## GaF3(01-12) + 1 GaF3 unit, reaction Ga(OCH3)2* + F* + CH3OH(g) → Ga(OCH3)3* + HF(g) at the added Ga atom (originally bonded to 6 F), lateral cell area of 2.01 nm²
HSE06-D3(BJ)//r2SCAN+rVV10 results
remark: not checked against measurements
reaction energy of the ligand's uptake: -0.13 eV

## InGaZnO4 (R3m) with Sn on 4% of the Zn sites (4.9×10²⁰ cm⁻³), crystal with Ga and Zn in separate layers, periodic array of neutral dopants, at the undoped r2SCAN lattice, no spin-orbit coupling
TASK on r2SCAN geometries results
remark: the same calculation in HSE06 missed its lab check
calculated change in the band gap on doping (between the host-like band edges): -0.125 eV

## OH-covered a-SiO2 with 4.1 OH sites per nm², reaction (O)2BCl* + H2O → (O)2B(OH)* + HCl (co-reactant's ligand exchange; following O-H* + BCl3 → O-BCl2* + HCl and then O-H* + O-BCl2* → (O)2BCl* + HCl; the grafted B is bonded to two O of the surface), periodic cell with a 1.45 nm² cross section
r2SCAN+rVV10 results
remark: one patch of a glass that a learned potential made
zero-point correction to the activation barrier (from the adsorbed state): -0.09 eV
zero-point correction to the transition-state energy (relative to the separated reactants): 0.05 eV
zero-point correction to the adsorption energy before reaction: 0.15 eV
zero-point correction to the reaction energy (from the separated reactants to the separated products): 0.00 eV

## amorphous ZrF4, reaction Zr* + 4 F* + PMe3(g) → Zr vacancy + ZrF4(PMe3)(g) at a top Zr atom (originally bonded to 6 F), lateral cell area of 1.39 nm²
ωB97M-V//r2SCAN+rVV10 results
remark: not checked against measurements; one site of one small amorphous model
overall reaction energy per atom removed: 2.11 eV

## clean MgO(100) slab, surface Mg atom (bonded to 5 O, and to O of the adsorbate; 0.1 Å above the adsorbate-free surface's top heavy atom) beside intact adsorbed iPrOH, surface coverage 0.71 nm⁻²
r2SCAN ΔSCF on r2SCAN+rVV10 geometries results
remark: its calibration, in a metal, may not carry over
core-level Mg 2p3/2 binding energy (from the vacuum level of the adsorbate-free surface, calibrated to one measured line): 53.68 eV

## a 5-atom Sn cluster on bare RuO2(110), lowest heaped or upright form
DFT (PBEsol) results
remark: the slab's magnetism may be an artefact
shortest Sn-Sn distance within the cluster: 2.86 Å
shortest distance to a surface O atom: 2.06 Å
net Bader charge on the cluster: 3.24 e
net Hirshfeld spin moment on the cluster: 0.0 μB
adhesion energy against the free cluster frozen in this shape (positive if bound): 8.22 eV

## aniline adsorbed on GaN(10-10), with one OH on each top Ga and one H on each top N, undissociated, 1.01 molecules/nm²
ωB97M-V//r2SCAN+rVV10 results
remark: not checked against measurements
adsorption energy (negative if bound): -0.74 eV

## 6-atom Fe cluster on a single sheet of h-BN, no chemical reaction with the support
r2SCAN+rVV10 results
remark: this method missed its lab check
energy of the heaped or upright form less the flat-lying form: -2.21 eV

## a-Si3N4 whose surface holds 4.3 F and 4.3 NH per nm², O atom (bonded to 2 Si of the surface) of adsorbed atomic O, surface coverage 0.86 nm⁻²
HSE06 ΔSCF on r2SCAN+rVV10 geometries results
remark: not checked against measurements; one small patch, and a learned potential made the glass; the surface is metastable, as it has a lower form; a bond of the surface opens
core-level O 1s binding-energy shift (relative to O bonded to 2 H in gaseous H2O): -2.65 eV

## the reaction MoO2(acac)2* → MoO2(acac)* + acac* on Mo(321) precovered with 9.0 NH per nm², 1.67 nm² cell, acac: acetylacetonate
harmonic transition-state theory on RPBE//rev-vdW-DF2 results
remark: the barrier may be far too high, as the path may not begin at the reactant's lowest pose; the surface itself rearranges; the layer rearranges into a higher form than its reference, and a lower one may exist; the search may have missed a lower arrangement of the layer; any barrier to entering the layer is left out; only an estimate, as no saddle converged; may be too fast, as any rise to the separated fragments isn't counted
log10 of the reaction probability per collision from the gas (300 °C, if the layer doesn't block it): -15.6

## tetrakis(dimethylamino)tin on bare copper (100), coverage 0.99 per nm², reacted: split into SnC6H18N3 (on Cu) and C2H6N (on Cu), 1 Sn-N bond opened
rev-vdW-DF2 results
remark: the same calculation in r2SCAN+rVV10 missed its lab check; other products may be lower
reactive adsorption energy from the gas (negative if exothermic): -2.97 eV

## ordered Hf0.5Zr0.5O2 (space group Pc), complex formed by C at the O position and Y at the Zr position, polar orthorhombic phase, Hf and Zr in alternate (001) planes, charge 0, spin 1/2, on the O site with 2 Hf and 1 Zr at a mean 2.11 Å, about C1 symmetry, nucleus: Zr with 7 O at 2.00 to 2.27 Å and 1 C at 2.73 Å, 2.73 Å from the atom with the most spin
DD-PBE0 on HSE06 geometries results
remark: this charge is never the stable one; the isotropic part lacks core polarization
axial ⁹¹Zr hyperfine coupling b (A∥ = a + 2b): -1.03 MHz

## C interstitial near the nitrided SiO2/4H-SiC interface on the polar (0001) and (000-1) faces, 5.5 Å into the amorphous SiO2 from interface 1, the Si face, (0001), of 4H-SiC against nitrided SiO2, bonded to 1 O + 1 Si at charge +2, bonded to 1 O + 2 Si at charge -1, Fermi level at the VBM of 4H-SiC, against graphite
HSE06 hybrid DFT results
remark: one site in one model; not checked against measurements
formation energy (charge +1): 3.81 eV

## Nb-substituted perovskite KTaO3 (1 Nb on Ta sites per 8 formula units), equilibrium R3m lattice, pseudocubic axes a, b, c from shortest to longest
DFT (PBEsol) results
remark: not checked against measurements; functionals disagree on whether it's polar; includes local shifts around the defects
mean polar displacement of Ta along a: 0.017 Å
mean polar displacement of Ta along b: 0.017 Å
mean polar displacement of Ta along c: 0.017 Å

## C diffusion along the coincidence interface of Ir(111) with N-terminated wurtzite AlN(000-1), periodic interface cell with 4:3 surface cells, 30° between the lattices, AlN strain 1% × 1%
DFT (PBEsol) results
remark: the same calculation in r2SCAN missed its lab check; an idealized interface
segregation energy from its most stable site in bulk Ir (negative if bound): -1.57 eV

## fluorinated monoclinic HfO2(-111), with 18.3 F per nm², C atom (bonded to 2 H, C and Zn; C-C 1.53 Å, C-Zn 1.96 Å) of intact adsorbed ZnEt2, coverage 0.76 per nm²
r2SCAN+rVV10 results
remark: the surface is metastable, as it has a lower form; a bond of the surface opens
shortest bond length C-H: 1.09 Å
longest bond length C-H: 1.11 Å
height above the adsorbate-free surface's top heavy atom: 0.8 Å

## amorphous In-Ga-Zn oxide (In:Ga:Zn = 4:2:3), O atom (of a hydroxyl; neighbours Zn at 1.97 Å (which has 4 O), In at 2.11 Å (5 O); H at 0.967 Å; 0.97 Å from the defect) at interstitial H (charge +1; as a hydroxyl; nearest metals Zn at 2.5 Å, In at 2.6 Å, Ga at 2.6 Å, In at 3.3 Å and Ga at 3.4 Å)
r2SCAN with half a core hole results
remark: such values missed their lab check; a learned potential made the glass; includes a lasting rearrangement of the glass
shift of the onset of the O K-edge absorption (relative to the same atom without the defect): 1.46 eV
shift of the centroid of the O K-edge absorption (relative to the same atom without the defect): 1.15 eV

## clean InP(110) slab, surface In atom (bonded to 3 P, and to F of the adsorbate; 0.4 Å below the adsorbate-free surface's top heavy atom; one of 2 alike) beside reacted SF6 (split into F3S (with no bond to the surface), 2 × F (on In) and F (on P)), surface coverage 0.68 nm⁻²
PBEsol ΔSCF on r2SCAN+rVV10 geometries results
remark: its lab check passed, but had no case like this; other products may be lower
core-level In 3d5/2 binding-energy shift (relative to the substrate's own line): 0.17 eV

## amorphous indium gallium zinc oxide with an atomic ratio of In:Ga:Zn = 1:3:6, O atom (bonded to 3 Ga; to 3 Ga and 1 Zn without the defect; 2.27 Å from the defect) at an O vacancy (charge +2; the missing O was bonded to 1 Ga and 3 Zn; nearest metals Zn at 2.2 Å, Ga at 2.3 Å, Zn at 2.5 Å, Zn at 2.6 Å and Ga at 3.1 Å)
r2SCAN meta-GGA results
remark: not checked against measurements; a learned potential made the glass; includes a lasting rearrangement of the glass; without the cell's charged background, about 0.2 eV higher per unit of positive charge; with the core hole its sign may differ
initial-state O 1s binding-energy shift (relative to its element's mean in the defect-free film): 0.86 eV
initial-state O 1s binding-energy shift (relative to the same atom without the defect): -0.02 eV

## CH3CH2OH(ads) → CH2CH2OH(ads) + H(ads) on MeCp-covered Rh(111) (1.9 MeCp/nm²), simulation cell of 1.57 nm² in the surface plane
harmonic transition-state theory on optB88-vdW//rev-vdW-DF2 results
remark: the same calculation in rev-vdW-DF2 missed its lab check on clean surfaces' barriers
log10 of the forward rate constant in s⁻¹ (200 °C): 4.5
log10 of the forward rate constant in s⁻¹ (300 °C): 5.8
log10 of the forward rate constant in s⁻¹ (400 °C): 6.7
log10 of the backward rate constant in s⁻¹ (300 °C, per site at unit coverages): 6.8

## HfSiO4 (space group I4_1/amd), Ge at the Hf position, total magnetization (μB): 0 for q = 0, 1 for q = -1
r2SCAN meta-GGA results
remark: one charge is never the lowest (negative U); such values missed their lab check
relaxation energy (charge 0, from the geometry of charge -1): 1.35 eV
Huang Rhys factor (charge 0, from the geometry of charge -1): 33
effective phonon energy (charge 0, along the 0/-1 configuration coordinate): 35 meV
relaxation energy (charge -1, from the geometry of charge 0): 1.61 eV
Huang Rhys factor (charge -1, from the geometry of charge 0): 40
effective phonon energy (charge -1, along the 0/-1 configuration coordinate): 36 meV

## amorphous indium gallium zinc oxide with an atomic ratio of In:Ga:Zn = 2:3:1, O atom (neighbours Ga at 1.83 Å (which has 4 O), Ga at 1.87 Å (4 O), In at 2.00 Å (5 O)), sample 4, generated by quenching, no defect introduced, smeared by 1 eV, energy axis anchored to the peak position measured for ZnO
LAK with a full core hole on r2SCAN geometries results
remark: not checked against measurements; a learned potential made the glass
peak cross-section of the O K-edge absorption (1st of 4 peaks): 1.16 Mb
peak cross-section of the O K-edge absorption (2nd of 4 peaks): 1.15 Mb
peak cross-section of the O K-edge absorption (3rd of 4 peaks): 0.56 Mb
peak cross-section of the O K-edge absorption (4th of 4 peaks): 0.43 Mb

## bare hexagonal La2O3(0001), ordered monolayer of the sulfonic acid C4H10O3S (R-SO3H → RSO3* + H*, R = butyl, H* on a surface anion), 2-molecule cell, 4.99 molecules/nm²
optB88-vdW on rev-vdW-DF2 geometries results
remark: this kind of calculation missed its lab check; such changes were mostly too negative; includes a rearrangement of the surface
change in work function on coating (the step in the vacuum level, with no band bending): -0.78 eV

## Zr(NEtMe)4 adsorbed on bare rutile TiO2(110), undissociated, 0.65 molecules/nm²
r2SCAN+rVV10 results
remark: partly dissociated, with a bond stretched by over 18%; at best metastable, as a reacted form is lower in r2SCAN+rVV10; a bond of the surface opens
shortest bond from adsorbate Zr to surface O: 2.28 Å
shortest bond from adsorbate N to surface Ti: 2.08 Å
largest change in Zr-N bond length on adsorption: 0.478 Å
largest change in C-N bond length on adsorption: 0.045 Å
largest change in C-H bond length on adsorption: -0.012 Å